SbAsTeSe2 (space group Cm) by HSE06+D3(BJ) => computed direct gap E_g,dir 0.763 eV